First-principles data

clean silicon (001) 2×1 surface with SB steps of the rebonded type, reaction SiH3CH3(g) → SiH2CH3* + H* (dissociative adsorption) at the two atoms of the upper terrace's last dimer (bare Si and bare Si), 4.73 nm² cell by transition-state theory on rev-vdW-DF2//r2SCAN+rVV10 (remark: r2SCAN+rVV10 missed its lab check on barriers; the steps were kept buckled, though a level form with spins is lower in some methods) => log10 of the gas-surface reaction rate in s⁻¹ per free site at a reactant gas pressure of 1 Torr and 400 °C 2.1, log10 of the gas-surface reaction rate in s⁻¹ per free site at a reactant gas pressure of 1 Torr and 600 °C 2.1, log10 of the gas-surface reaction rate in s⁻¹ per free site at a reactant gas pressure of 1 Torr and 800 °C 2.2, log10 of the gas-surface reaction rate in s⁻¹ per free site at a reactant gas pressure of 1 Torr and 1000 °C 2.2
monoclinic HfO2 [P21/c], interstitial B, net spin 1 μB at charge 0 and 0 μB at charge -1 by DD-r2SCAN (remark: one charge is never the lowest (negative U); such values missed their lab check) => vertical excitation energy from the defect level to the CBM, initial charge state -1 2.87 eV
gas-phase reaction Si3H8 + NH3 → SiH2(SiH3)(NH2) + SiH4 by ωB97M-V//PBE0-D3(BJ) (remark: not checked against measurements) => ΔrH(298 K) -38.7 kJ mol⁻¹, reaction Gibbs free energy at 298 K and 1 bar -39 kJ mol⁻¹, reaction Gibbs free energy at 500 K and 1 bar -40 kJ mol⁻¹, reaction Gibbs free energy at 700 K and 1 bar -41 kJ mol⁻¹
wurtzite beryllia, fluorine substitutional on oxygen (FO), charge +1, no free-carrier scattering, averaged over directions by r2SCAN + T-matrix and Boltzmann transport (remark: this method missed its lab check on dopants that give free carriers; the defect's scattering is probably a little low) => lattice contribution to the thermal conductivity at 300 K with 1 × 10¹⁷ defects per cm³ 353 W/(m·K), kL (300 K, defect conc. 1e18 cm⁻³) 351 W/(m·K), kL (300 K, defect conc. 1e19 cm⁻³) 334 W/(m·K), lattice thermal conductivity at 300 K for a defect concentration of 1 × 10²⁰ cm⁻³ 237 W/(m·K), lattice thermal conductivity at 300 K for a defect concentration of 1 × 10²¹ cm⁻³ 103 W/(m·K)
reaction HI* → H* + I* on Sc/Si-terminated ScSi(010) (axes c < a < b) by rev-vdW-DF2 (remark: not checked against measurements; the program warned about an electronic state) => reaction energy for separately adsorbed reactants and products -2.41 eV
elementary step CH₄* + * → CH₃* + H* on Cu(111) by harmonic transition-state theory on rev-vdW-DF2 (remark: this method missed its lab check on barriers) => log10 k_fwd (s⁻¹) at 200 °C -3.9, log10 k_fwd (s⁻¹) at 300 °C -1.3, log10 k_fwd (s⁻¹) at 400 °C 0.5, common logarithm of the rate constant of the back reaction in s⁻¹ per site, at 300 °C and unit coverages 7.0, log10 of the reactive sticking coefficient at 300 °C -12.9
Ta [Im-3m], in uniaxial strain normal to (100), lateral lattice held by r2SCAN meta-GGA (remark: past the first instability in r2SCAN) => spacing of the Ta-Ta neighbours stretched most by the load at 21% strain in tension 3.997 Å, spacing of the Ta-Ta neighbours stretched most by the load at 24% strain in tension 4.096 Å, spacing of the Ta-Ta neighbours stretched most by the load at 27% strain in tension 4.195 Å, spacing of the Ta-Ta neighbours stretched most by the load at 30% strain in tension 4.294 Å, spacing of the Ta-Ta neighbours stretched most by the load at 33% strain in tension 4.393 Å, spacing of the Ta-Ta neighbours stretched most by the load at 36% strain in tension 4.492 Å
alpha-quartz silicon dioxide, copper in an interstitial position (Cuᵢ), charge +1, atom: O with 2 Si at 1.66 to 1.67 Å and 1 Cu at 1.91 Å, 1.9 Å from the defect by r2SCAN ΔSCF (remark: such values missed their lab check) => O 1s core-level shift (CLS) referenced to the ideal bulk crystal 1.83 eV, O 1s BE shift due to initial-state effects, relative to the perfect lattice 2.14 eV, ΔEB(O 1s) due to final-state effects (vs. the pristine host) -0.31 eV